DFT results

F-43m GaP with [Te_P] = 1.5×10²¹ cm⁻³ (6.25% of P sites), periodic array of neutral dopants, at the undoped r2SCAN lattice, no spin-orbit coupling by TASK on r²SCAN geometries (remark: the same calculation in HSE06 missed its lab check; the sampled k-points may miss some valleys) => Fermi energy measured from the top of the valence band 2.620 eV, m*<sub>e</sub>,opt 0.389 mₑ, Drude plasma frequency 2.34 eV
O(2×2)/Ru(0001) surface with hcp-site O at 1/4 ML coverage, Si atom (in C8H20N2Si; bonded to 2 N, and to O and Ru of the surface) of reacted SiH2(NHtBu)2 (split into C8H20N2Si (on O and Ru) and 2 × H (on Ru)), coverage 0.57 per nm² by PBEsol ΔSCF on r²SCAN+rVV10 geometries (remark: not checked against measurements; other products may be lower) => core-level Si 2p3/2 binding-energy shift (relative to Si bonded to 2 H and 2 N in gaseous SiH2(NHtBu)2, after adding the adsorbate-free surface's work function) -0.40 eV
amorphous GeSe, reaction Ge-Ge + HCl → Ge-Cl + H-Ge of one molecule with one Ge-Ge bond, at one 2.52 Å bond picked as typical, with the attacked Ge bonded to 4 Ge, and the leaving Ge to 2 Se and 2 Ge at angles of 85°, 114° and 120° to the bond, in the product by r²SCAN+rVV10 (remark: a learned potential made the glass; other bonds change too) => distance d between the Ge at the site of attack and the leaving Ge 3.68 Å, Ge(attacked)–Cl(molecule) distance 2.24 Å, distance between the attacking molecule's chlorine and the transferring hydrogen 2.53 Å, Ge(leaving)–H(transferred) distance 1.55 Å
adsorbate-free Ir(111), band of the symmetric C-H stretch of CH3 bonded to Ir (one mode per cell) at the reacting site before the step Me* → CH2* + H* (earlier: Me is adsorbed alone), 1.0 nm² cell by r²SCAN+rVV10 (remark: such values missed their lab check in r2SCAN+rVV10) => wave number (harmonic) 3003 1/cm, Morse-corrected vibrational frequency 2870 1/cm, harmonic frequency ω of the deuterated analog (D for H) 2146 1/cm
amorphous multicomponent oxide with In, Ga and Zn cations in a mole ratio of 3:2:1, O atom (bonded to 2 In, 1 Ga and 1 Zn; 3.84 Å from the defect) at an O vacancy (charge 0; the missing O was bonded to 1 In, 1 Ga and 2 Zn; nearest metals In at 1.7 Å, Zn at 1.9 Å, Zn at 2.2 Å, Ga at 2.6 Å and In at 3.6 Å) by HSE06 on r²SCAN geometries (remark: such values missed their lab check; a learned potential made the glass; includes a lasting rearrangement of the glass) => ¹⁷O quadrupolar coupling constant C_Q -2.86 MHz
uncovered InP(110) substrate, recoil ejection of In from the surface, kick 25° from the outward normal at a random open azimuth to the In atom, which has 3 In-P bonds to the surface and lies 0.64 Å below the highest atom, 1.47 nm² cell at 0 K by r²SCAN molecular dynamics (remark: not checked against measurements) => threshold recoil energy E<sub>th</sub> 6.60 eV, recoil threshold energy normalised by the frozen-atom removal energy 1.11
Ge(100)-(2×1) surface with every surface dimer terminated by one Br per atom, etch step (*Ge)2(*GeBr)GeBr + F(g) → (*Ge)2GeBrF + *GeBr• (F• breaking the Ge-Ge dimer bond), 1.28 nm² cell by rev-vdW-DF2//r²SCAN+rVV10 (remark: r2SCAN+rVV10 missed its lab check on barriers; a barrierless path may exist; any barrier to the etchant's arrival is left out; its electronic state is in doubt; semilocal DFT tends to lower or remove radicals' barriers; the saddle covers only a later part of the step) => barrier height measured from the initial state of the reaction path 0.34 eV, transition-state energy relative to the separated reactants -2.94 eV
monoclinic ZrO2 (P21/c), Hf on Zr's site next to Nb on Zr's site, charge +1, atom: O with 1 Hf at 2.15 Å, 2 Zr at 2.18 to 2.27 Å and 1 Nb at 2.28 Å, 2.2 Å from the defect by r²SCAN ΔSCF (remark: such values missed their lab check) => oxygen 1s core-electron binding energy minus its value at the same site in the defect-free lattice 0.13 eV, O 1s core-level binding energy shift relative to the average over O sites in the perfect crystal 0.36 eV, initial-state component of the oxygen 1s XPS chemical shift, referenced to the same crystallographic site in the defect-free host 0.18 eV, final-state term of the O 1s CLS (referenced to the equivalent site in the defect-free bulk) -0.05 eV
substrate-free ZrO<sub>2</sub> film with a thickness of 6 cation layers, cut parallel to the (010) plane of the polar Pca21 crystal, polar axis c, 2×1 cell, bare, doped with 1 Sr for Zr and 1 O vacancy per 54 Å² cell, dopants in the second cation layer by PBEsol on r²SCAN+rVV10 geometries (remark: the same calculation in r2SCAN+rVV10 missed its lab check; includes a rearrangement of a face with the dopants in the middle) => segregation energy from the film center, negative if favorable 0.285 eV per Sr
α-cristobalite SiO<sub>2</sub>(101) with a single-silanol density of 4.9 nm⁻², reaction O-WF5* + iPrOH → O-WF4(OiPr)* + HF (co-reactant's ligand exchange; following O-H* + WF6 → O-WF5* + HF; the grafted W is bonded to one O of the surface), 1.63 nm² cell by RPBE//r²SCAN+rVV10 (remark: r2SCAN+rVV10 missed its lab check on barriers) => activation energy from the adsorbed state 1.46 eV, transition-state energy relative to the separated reactants 1.10 eV, E<sub>a</sub>,rev (from adsorbed products) 1.01 eV
aqueous [Hf(C5H7NO4)(OH)2(H2O)2], distorted pentagonal bipyramidal, singlet, ligand bound by 1 amine N and 2 carboxyl O; ligand, in any protonation state: L-glutamate by ωB97M-V/SMD//B3LYP-D4 with no outer waters => intrinsic atomic orbital (IAO) charge of the Hf atom 1.69 e, intrinsic atomic orbital charge on the L-glutamate ligand -1.07 e, IAO group charge averaged over the water ligands 0.17 e, average IAO charge per hydroxide ligand -0.48 e, partial charge on the most positive H atom from intrinsic atomic orbital analysis 0.439 e
acetylacetone (enol) adsorbed on fluorinated rutile GeO2(110), with 5.6 terminal F and 5.6 bridging F per nm², coverage 0.93 per nm², intact by HSE06-D3//r²SCAN+rVV10 (remark: not checked against measurements; the gap nearly closes, so it's sensitive to the cell and method; depends on the slab's thickness) => E<sub>slab</sub>+ads − E<sub>slab</sub> − E<sub>ads</sub>,free -0.54 eV
beta-Ga2O3 (C2/m), S on O's site next to a vacancy of Ga, on the Ga site with 4 O neighbours at a mean 1.84 Å and the O site with 3 Ga neighbours at a mean 1.87 Å, net spin 0 μB at charge +1 and 1 μB at charge 0 by HSE (remark: one charge is never the lowest (negative U); the same atoms are lower as another defect; it has rearranged away from the named sites) => transition level ε(1+/0) measured from the VBM 3.76 eV, donor ionization energy (1+/0) 0.45 eV
reaction CoCp(CO)2* → Co(CO)2* + (Cp)* on Si-terminated CoSi2(111) precovered with 5.4 CH3 per nm², 1.49 nm² cell by r²SCAN+rVV10//rev-vdW-DF2 (remark: the same calculation in rev-vdW-DF2 missed its lab check on clean surfaces' barriers; the surface itself rearranges; DFT didn't follow the whole path) => activation energy from the adsorbed reactant 0.42 eV, transition-state energy referenced to the vapour-phase reactant -0.83 eV
amorphous multicomponent oxide with In, Ga and Zn cations in a mole ratio of 1:1:4, O atom (bonded to 1 In, 1 Ga and 1 Zn; 3.03 Å from the defect) at an O vacancy holding two H (charge +2; as one H on metal and a hydroxyl; the missing O was bonded to 1 In, 1 Ga and 2 Zn; nearest metals Ga at 1.9 Å, Zn at 2.0 Å, In at 2.6 Å, Ga at 3.3 Å and Zn at 3.5 Å) by LAK on r²SCAN geometries (remark: such values missed their lab check; a learned potential made the glass; the structure isn't a minimum in HSE06; the sign means little, as η is near 1) => ¹⁷O quadrupolar coupling constant C_Q -4.25 MHz
otherwise clean AlAs(110), reaction C(CH3)3* → H* + CH2C(CH3)2(g) (β-hydride elimination; the group's β H atom goes to the Al atom that bore the alkyl) at two bonded surface atoms (Al-C(CH3)3 and bare As), 1.36 nm² cell by RPBE//r²SCAN+rVV10 (remark: not checked against measurements; a lower path may exist; the saddle covers only part of the step) => E<sub>act</sub> 0.87 eV, activation energy of the reverse reaction starting from the adsorbed products 0.31 eV
additional O adatom on Mo(321) already carrying 10.8 O atoms/nm², 1.67 nm² cell by RPBE//rev-vdW-DF2 (remark: the same calculation in rev-vdW-DF2 missed its lab check on clean surfaces; the clean surface's cell may differ in width) => adsorption energy difference from the bare surface (positive if weaker) 0.84 eV
gas-phase protolysis Ti(N(CH3)2)3Cp + N2H4 → Ti(N(CH3)2)2(NH2NH)Cp + HN(CH3)2 by r²SCAN-D4//ωB97X-D3(BJ) (remark: the same calculation in ωB97M-V missed its lab check on transition metals' reaction enthalpies) => molar reaction enthalpy Δ<sub>r</sub>H at T = 298 K -11.9 kJ/mol
one Xe atom on free-standing graphene with a V<sub>6</sub> pore formed by removing one hexagonal ring by transition-state theory on r²SCAN+rVV10 (remark: not checked against measurements; rough, by a factor of ten or more; no tunnelling) => log10(k/s⁻¹) for crossing the permeation barrier, per pore, from the gas at 1 bar and 25 °C -0.3, log10 of the pre-exponential term of the membrane-crossing rate in s⁻¹ per pore, from feed gas at 1 bar and 25 °C 5.8, log10(k/s⁻¹) for crossing the permeation barrier, per pore, from the gas at 1 bar and 400 °C 3.3, log10 of the pre-exponential term of the membrane-crossing rate in s⁻¹ per pore, from feed gas at 1 bar and 400 °C 6.0
diamond cubic Si (Fd-3m), Cl on Si's site, charge 0, spin 1/2, about C1 symmetry, nucleus: Si with 4 Si at 2.35 to 2.36 Å, 6.82 Å from the atom with the most spin by DD-PBE0 on HSE06 geometries (remark: may be spin-contaminated; rough, as it's sensitive to the k-mesh; the isotropic part lacks core polarization) => Fermi-contact hyperfine coupling a for silicon-29 -33.6 MHz, axial component b of the ²⁹Si hyperfine tensor (A∥ = a + 2b) -2.27 MHz
AlOs (Pm-3m), suspended 0.57 nm diameter [110]-oriented nanowire, 8 atoms per repeat, as Al4Os4 by r²SCAN (remark: this method missed its lab check on elements' work functions; partly reconstructed from the ideal cut; counted from a Fermi level inside its gap) => electron work function 4.33 eV
gas-phase ligand-exchange reaction Ti(CH<sub>3</sub>)F<sub>3</sub> + Al(CH<sub>3</sub>)<sub>3</sub> → Ti(CH<sub>3</sub>)<sub>2</sub>F<sub>2</sub> + Al(CH<sub>3</sub>)<sub>2</sub>F by r²SCAN-D4//ωB97X-D3(BJ) (remark: not checked against measurements) => molar reaction enthalpy Δ<sub>r</sub>H at T = 298 K 11.9 kJ/mol
a bilayer of GaSe-type Ga2SSe (Se-Ga-Ga-S from the bottom) on ZrS2 in AbC BccB stacking, sites lettered from the bottom, anions in capitals, strained to a common lattice by rev-vdW-DF2 with spin-orbit coupling (remark: not checked against measurements) => VBM relative to the vacuum level above (at 0.21 of the way from Γ to K) -6.246 eV, VBM weight on layer 1 from the bottom 10 %, VBM weight on layer 2 from the bottom 90 %, conduction band minimum at M relative to the top vacuum level -5.657 eV, wavefunction weight on layer 1 from the bottom at the conduction band edge E<sub>c</sub> 99 %, wavefunction weight on layer 2 from the bottom at the conduction band edge E<sub>c</sub> 1 %
As dangling-bond centre with one As, one Ga and one In neighbour near the interface of Al<sub>2</sub>O<sub>3</sub> and As-terminated In<sub>0.5</sub>Ga<sub>0.5</sub>As(001), 1.4 Å into the In0.5Ga0.5As from interface 2, the lower As-terminated (001) face of In0.5Ga0.5As against Al2O3, total charge 0, reaction: As-H + H′2 → As-H′ + HH′ by r²SCAN (remark: one path at one site in one model; an end point may not be fully relaxed; more than one step, with one saddle converged; not checked against measurements) => energy of the transition state with respect to a lone neutral passivated site and a free H<sub>2</sub> molecule 0.92 eV